DFT results

r2SCAN+rVV10 on rescaled r2SCAN geometries gives a S interstitial defect (S(i)) in trimolybdenum silicide (Mo3Si) [Pm-3n] (p(S2) = 1 bar, compound formation neglected) (remark: not checked against measurements) a log10 of the equilibrium concentration of dissolved S in atoms per host atom at 100 °C of -71.7, a log10 of the equilibrium concentration of dissolved S in atoms per host atom at 400 °C of -41.7 and a log10 of the equilibrium concentration of dissolved S in atoms per host atom at 800 °C of -27.7. PBEsol on rescaled r2SCAN geometries predicts that a S interstitial defect (S(i)) in tantalum (Ta) [P42/mnm] (p(H2S) = p(H2) = 1 bar, assuming no compound formation) (remark: not checked against measurements; beyond the dilute limit, so only a formal value) has a log10 of the equilibrium concentration of dissolved S in atoms per host atom at 100 °C of 3.5, a log10 of the equilibrium concentration of dissolved S in atoms per host atom at 400 °C of 0.5 and a log10 of the equilibrium concentration of dissolved S in atoms per host atom at 800 °C of -0.8. r2SCAN+rVV10 on rescaled r2SCAN geometries gives a S interstitial defect (S(i)) in rhodium silicide (RhSi) [Pnma] (p(S2) = 1 bar, compound formation neglected) (remark: not checked against measurements) a log10 of the equilibrium concentration of dissolved S in atoms per host atom at 100 °C of -45.8, a log10 of the equilibrium concentration of dissolved S in atoms per host atom at 400 °C of -27.9 and a log10 of the equilibrium concentration of dissolved S in atoms per host atom at 800 °C of -19.6.